DFT results

Formula; Space group; Case; Method; Remark; net spin magnetic moment per cell [μ_B]; Highest spin moment of any atom [μ_B]
InScS3; P63/mmc; neutral S vacancy (4-fold site), 30-atom cell; DFT (PBE); doubtful: the moment doesn't fit the electron count, so bands are partly filled on this k-mesh; 0.670; 0.044
Si2GeO6; C2, no. 5; substitutional B impurity at the Si site, on 1 of 8 sublattice sites; DFT (PBE); -; 1; 0.181